Calculated properties

HSE06's gap, shifted by Allen-Heine-Cardona theory (PBEsol) and a learned potential's expansion (of a structure that only it relaxed) predicts that Si5O4Se6 in I-4, no. 82 has a computed band gap at 300 K of 3.15 eV.